At the DFT (LDA) level, the orthorhombic Sc₃SiSe₂(100) surface (space group #71) (7.6-Å-thick slab) shows a WF of 3.9 eV.
At the DFT-PBEsol level, tetragonal Al₄Zn₃Ba (space group #123) (remark: doubtful) shows a DOS near EF (about ±0.4 eV) of 0.347 states/eV per atom.
At the DFT (LDA) level, Cl substituting for O (next to 1 Sc and 2 V) in Sc2V3O8 (space group C2/m) (1 in 16) shows a DOS near EF (about ±0.4 eV) of 0.618 states/eV per atom, a spin polarization near the Fermi level of 49.04 %, a M_tot per cell of 8.276 Bohr magnetons and a largest single-site spin moment (m_max) of 1.619 Bohr magnetons.
According to DFT (r2SCAN), a neutral Ru vacancy in CaRu2Zn2B (space group P4/mmm) (24-atom cell, from the pure elements) has a formation energy E_f of 2.1 eV.
At the DFT (r2SCAN) level, the monoclinic Sc₅AsSe₅(100) surface (space group #12) (11.4-Å-thick slab) shows a WF of 3.7 eV.
According to hybrid DFT (HSE06), the (010) surface of CdS (space group Pmmn) (6.4 Å film) has a valence band maximum below the vacuum level of 6.5 eV. Experiment gives CdS (phase not stated) an ionisation energy of 7.26 eV (photothreshold).
At the r²SCAN+D3(BJ) level, Va_P⁰ in monoclinic CuSr₂P₂O₈ (space group #12) (supercell size: 26 atoms, reference: pure elements) (remark: not the ground state; doubtful: it includes the strain energy of another functional's geometry) shows a formation energy E_f of 12.6 eV.
At the TPSS level, Va_Ge⁰ (site 2 of 7) in monoclinic SnGe₇Si₄ (space group #6) (supercell size: 24 atoms, reference: pure elements) (remark: doubtful: it includes the strain energy of another functional's geometry) shows a formation energy E_f of 2.0 eV.